| compound | space group | system | method | DOS within ~0.2 eV of E<sub>F</sub> [states/eV per atom] |
|---|---|---|---|---|
| Ag<sub>3</sub>Li<sub>3</sub>Ga<sub>2</sub> | P-6m2, no. 187 | - | PBE | 0.359 |
| Pb<sub>5</sub>C<sub>3</sub>Ge<sub>2</sub> | P3m1, no. 156 | at 3 GPa | LDA | 0.289 |